Simulation summary

[LAK on r2SCAN geometries] amorphous InGaZnO4 (cooled at 270 K/ps), O atom (bonded to 2 In and 1 Ga; 3.07 Å from the defect) at an O vacancy holding two H (charge 0; as two H on metals; the missing O was bonded to 2 In and 1 Ga; nearest metals Ga at 1.8 Å, In at 2.3 Å, Zn at 2.8 Å, In at 2.9 Å and Zn at 3.5 Å) (remark: such values missed their lab check; a learned potential made the glass; includes a lasting rearrangement of the glass): C_Q(¹⁷O) = 5.37 MHz
[r2SCAN+rVV10] freestanding rutile-type TiO2 (P42/mnm) nanosheet with (101) faces and a thickness of 6 cation layers, biaxially strained by +2%, no adsorbates (remark: not checked against measurements): average bond length of 2-fold coordinated surface O = 1.84 Å, mean Bader charge q_B of μ_2-O at the surface = -1.10 e, average bond length of 3-fold coordinated surface O = 2.03 Å, mean Bader charge q_B of μ_3-O at the surface = -1.21 e
[r2SCAN+rVV10] O-covered Ir(111) (0.25 ML, fcc sites, 2×2), P atom (bonded to 3 H, and to Ir of the surface) of intact adsorbed PH3, surface concentration Γ = 0.98 nm⁻² (remark: at best metastable, as a reacted form is lower): phosphorus–hydrogen bond length = 1.41 Å, distance from adsorbate P to the bonded surface Ir atom = 2.24 Å, height h above the top non-H atom of the adsorbate-free slab = 1.1 Å
[PBEsol ΔSCF on r2SCAN+rVV10 geometries] non-crystalline SiO2 carrying 4.1 OH per nm² of surface, Br atom (in Br2Hf; bonded to Hf; one of 2 alike) of the adsorbed product of the step O-H* + O-HfBr3* → (O)2HfBr2* + HBr (earlier: HfBr4 binds at O-H and loses Br as HBr), surface concentration Γ = 0.69 nm⁻² (remark: not checked against measurements; one small patch, and a learned potential made the glass; the surface is metastable, as it has a lower form; the product may have lower forms): Br 3d5/2 XPS chemical shift referenced to the Br atom bonded to Hf in the free HfBr4 molecule = -0.66 eV